I41/amd Sn(101) on P63/mmc Tl(10-10) | r²SCAN+rVV10 | work of separation 0.934 J/m² | shortest distance across 2.98 Å | contact potential 0.512 eV